{"formula": "Mn5Fe", "sg": "P-62m, no. 189", "case": "strained +2.25% in shear between [11-20] and [1-100]", "xc": "optB88-vdW", "calculated electronic band gap [eV]": 0.00}